Computed values

the gas-phase reaction RuCpI(CO)2 → RuI(CO)2 + Cp was studied in CCSD(T)//PBE0-D3(BJ) (remark: not checked against measurements), where its bond-breaking enthalpy at 298 K equals 394.8 kJ mol⁻¹.
Within PBE0-D3(BJ), the gas-phase reaction SiH3(SMe) → SiH3 + SMe (remark: not checked against measurements) is found to have a bond-breaking enthalpy at 298 K of 339.5 kJ mol⁻¹ and a ΔrS(298 K, 1 bar) of 150 J/(mol K).
Within CCSD(T)//PBE0-D3(BJ), the gas-phase reaction Ag(Me-amd) → Ag + Me-amd (Me-amd: N,N'-dimethylacetamidinato) (remark: not checked against measurements; the program warned about an electronic state) is found to have a bond-breaking enthalpy at 298 K of 212.9 kJ mol⁻¹.
the gas-phase reaction LaCp3(thf) → LaCp3 + THF (thf: tetrahydrofuran) was studied in ωB97M(2)//PBE0-D3(BJ) (remark: not checked against measurements), where its bond-breaking enthalpy at 298 K equals 80.3 kJ mol⁻¹.
Within r2SCAN-D4//PBE0-D3(BJ), the gas-phase reaction BiMe2(tBu) → BiMe2 + tBu (remark: not checked against measurements) is found to have a bond-breaking enthalpy at 298 K of 155.8 kJ mol⁻¹.
the gas-phase reaction SnH2(NH2Me) → SnH2 + MeNH2 was studied in CCSD(T)//PBE0-D3(BJ) (remark: not checked against measurements), where its bond-breaking enthalpy at 298 K equals 94.3 kJ mol⁻¹.
the gas-phase reaction Ru(vtms)(CO)4 → Ru(vtms)(CO)3 + CO (vtms: vinyltrimethylsilane) was studied in ωB97M-V//PBE0-D3(BJ) (remark: this method missed its lab check), where its bond-breaking enthalpy at 298 K equals 115.7 kJ mol⁻¹, its ΔG (298 K, 1 bar) equals 72 kJ mol⁻¹, its ΔG (500 K, 1 bar) equals 42 kJ mol⁻¹ and its ΔG (700 K, 1 bar) equals 11 kJ mol⁻¹.
the gas-phase reaction ZnCl(dmp) → ZnCl + dmp (dmp: 3-dimethylaminopropyl) was studied in ωB97M-V//PBE0-D3(BJ) (remark: not checked against measurements; unsure, as CCSD(T) disagrees), where its bond-breaking enthalpy at 298 K equals 350.2 kJ mol⁻¹, its ΔG (298 K, 1 bar) equals 294 kJ mol⁻¹, its ΔG (500 K, 1 bar) equals 254 kJ mol⁻¹ and its ΔG (700 K, 1 bar) equals 215 kJ mol⁻¹.
the gas-phase reaction HfF4(CO) → HfF4 + CO was studied in PBE0-D3(BJ) (remark: not checked against measurements), where its bond-breaking enthalpy at 298 K equals 27.1 kJ mol⁻¹ and its ΔrS(298 K, 1 bar) equals 122 J/(mol K).
the gas-phase reaction MoO2Cl2(NH3) → MoO2Cl2 + NH3 was studied in ωB97M(2)//PBE0-D3(BJ) (remark: this method missed its lab check), where its bond-breaking enthalpy at 298 K equals 67.1 kJ mol⁻¹.
Within PBE0-D3(BJ), the gas-phase reaction Ga(nPr)3 → Ga(nPr)2 + nPr (remark: not checked against measurements) is found to have a bond-breaking enthalpy at 298 K of 287.4 kJ mol⁻¹ and a ΔrS(298 K, 1 bar) of 215 J/(mol K).
Within CCSD(T)//PBE0-D3(BJ), the gas-phase reaction TaCpCl4 → TaCpCl3 + Cl is found to have a bond-breaking enthalpy at 298 K of 321.2 kJ mol⁻¹.
the gas-phase reaction TeH(SMe) → TeH + SMe was studied in CCSD(T)//PBE0-D3(BJ) (remark: not checked against measurements; spin-orbit coupling is treated only roughly), where its bond-breaking enthalpy at 298 K equals 199.8 kJ mol⁻¹.
the gas-phase reaction CoCp(CO)(N2) → CoCp(N2) + CO was studied in CCSD(T)//PBE0-D3(BJ) (remark: a ground state's spin is unsure; a large T1 diagnostic), where its bond-breaking enthalpy at 298 K equals 161.3 kJ mol⁻¹.
the gas-phase reaction MoCl4(thf)2 → MoCl3(thf)2 + Cl (thf: tetrahydrofuran) was studied in ωB97M(2)//PBE0-D3(BJ), where its bond-breaking enthalpy at 298 K equals 291.8 kJ mol⁻¹.
Within r2SCAN-D4//PBE0-D3(BJ), the gas-phase reaction Ti(SiH3)(OMe)3 → Ti(OMe)3 + SiH3 (remark: not checked against measurements) is found to have a bond-breaking enthalpy at 298 K of 205.1 kJ mol⁻¹.